Computed values

crystal; case; method; remark; defect level (+2/+1) above E_V of 4H-SiC [eV]
Si on C's site near the interface of SiO2 on 4H-SiC(11-20); 3.7 Å into the 4H-SiC from interface 2, at a site bonded to 4 Si; DFT-r2SCAN; "one site in one model; a metastable level in HSE06; includes a wider rearrangement of the stack; not converged with the cell's size; its depth differs with its charge; the same calculation in HSE06 missed its lab check"; 1.63
missing O atom near the interface of Al2O3 with 4H-SiC(0001); interface 2 between 4H-SiC (C face, (000-1)) and amorphous Al2O3, 4.3 Å into the Al2O3, 3 Al nearest neighbours; DFT-r2SCAN; "one site in one model; a metastable level in HSE06; not converged with the cell's size; a lower structure may be missing; the same calculation in HSE06 missed its lab check"; 1.02